First-principles data

DFT (r2SCAN) run on Hf3Nd3O14PbSb (No. 152), temperature: 300 finished: four-phonon contribution to the total scattering rate of heat-carrying phonons at room temperature (BTE, r2SCAN) = 17.0 %, phonon mean free path at 50% cumulative lattice thermal conductivity at room temperature (BTE, r2SCAN) = 1.9 nm